Calculations on the initial uptake of SiH3Cl with no inhibitor on adsorbate-free Si(100) with dimers buckled in a p(2×2) pattern relative to a-Al2O3 (OH coverage 7.2 nm⁻²) (precursor gas at 10 Pa) with transition-state theory on HSE06-D3(BJ)//r2SCAN+rVV10 (no better than guessing on published processes) (remark: r2SCAN+rVV10 missed its lab check on sticking probabilities; first steps on ideal surfaces, not a film's selectivity; one patch of a glass that a learned potential made; the slab has a lower form; this approach missed its lab check on selectivity; uptake on Al2O3 may be too high) yield a number of orders of magnitude by which the uptake rate on bare Si exceeds that on Al2O3 at 400 °C of 1.2, a number of orders of magnitude by which the uptake rate on bare Si exceeds that on Al2O3 at 500 °C of 1.2 and a number of orders of magnitude by which the uptake rate on bare Si exceeds that on Al2O3 at 600 °C of 0.6.